DFT results

The (100) surface of MgSb2O6 in P42/mnm (7.1 Å film) was studied in PBE0@PBE, where its conduction band minimum below the vacuum level equals 5.6 eV.

the rock-salt scandium nitride(001) surface (6.8 Å slab) was studied in PBE, where its conduction band minimum below the vacuum level equals 3.3 eV.

Within r²SCAN, a 2D slab of 3R-molybdenum disulfide in R3m, rhombohedral (3-layer stack) (remark: doubtful) is found to have a conduction band minimum below the vacuum level of 4.4 eV. In the lab, MoS2 (P63/mmc) shows an electron affinity of 4 eV.

Within PBE+D3(BJ), a sheet of Sn4S7Se in Cm (1 layer) (remark: doubtful) is found to have a conduction band minimum below the vacuum level of 5.3 eV.

Within LDA, the silver sulfide(100) surface in Cmcm, orthorhombic (4.7 Å slab) is found to have a conduction band minimum below the vacuum level of 3.9 eV. Experiment gives Ag2S (P21/c) an electron affinity of 3.66 eV.

the ordered Sn$_{0.5}$Ge$_{0.5}$O$_2$(010) surface in Cmmm, orthorhombic (13.1 Å slab) was studied in PBEsol, where its conduction band minimum below the vacuum level equals 6.5 eV.

Within PBE+D3(BJ), the LiAuTe$_4$(010) surface in P2/c, monoclinic (8.8 Å slab) is found to have a conduction band minimum below the vacuum level of 3.6 eV.

The (001) surface of LuN in Fm-3m (7.0 Å film) was studied in PBE, where its conduction band minimum below the vacuum level equals 2.8 eV.

Within HSE06@PBE, the ordered Ge$_{0.8}$Si$_{0.2}$(100) surface in C2/m, monoclinic (H-capped slab of thickness 17.2 Å) is found to have a conduction band minimum below the vacuum level of 3.5 eV.

Within PBE0@PBE, the CuPt-ordered GaP$_{0.5}$As$_{0.5}$(11$\bar{2}$0) surface (7.8 Å slab) is found to have a conduction band minimum below the vacuum level of 3.5 eV.

the gadolinium vanadate(110) surface in I4$_1$/amd, tetragonal (7.7 Å slab) was studied in PBE, where its conduction band minimum below the vacuum level equals 4.7 eV.

Within HSE06@PBE, a 2D slab of indium monotelluride in R3m, rhombohedral (2-layer stack) is found to have a conduction band minimum below the vacuum level of 3.8 eV.

A 2D slab of alpha-tin monoxide (3-layer stack) was studied in r2SCAN+D3(BJ), where its conduction band minimum below the vacuum level equals 3.8 eV. Measurements on SnO (P4/nmm) find an electron affinity of 3.8 eV (printed film about 4 nm thick, UPS).

The (11-20) surface of InGa3P4 in P3m1 (9.9 Å film) was studied in PBE, where its conduction band minimum below the vacuum level equals 3.9 eV.

Within PBEsol, the rutile germanium dioxide(110) surface in P4$_2$/mnm, tetragonal (6.3 Å slab) is found to have a conduction band minimum below the vacuum level of 6.2 eV.

Within PBEsol+D3(BJ), a sheet of 14H-CdI2 in P3m1 (2 layers) is found to have a conduction band minimum below the vacuum level of 3.7 eV.